When Zr2Al in P-62m is calculated with DFT (PBEsol), the calculated band gap is 0.00 eV. When Zr2Al (phase not stated) is measured, the band gap is 0 eV (metallic, no gap).

We ran SOGGA on Sr2Ca2Cd2As2SbP in Cm and found that its calculated band gap is 0.60 eV.